formula & case & theory & remark & shortest Al-Cu distance from the solute [Å] & Bader charge of the Al solute [e] & Voronoi volume of the Al solute [Å³] \\
\hline
Al at the coincidence interface of Cu(111) with two sheets of 2H-MoS2 & most stable site, solute coverage 1 atom per 1.04 nm², 19:12 coincidence cell, 6.6° rotation, MoS2 strained -0.2% and -0.2% & r2SCAN+rVV10 & an idealized interface, with no sites tried inside the MoS2 & 2.52 & 1.81 & 11.6 \\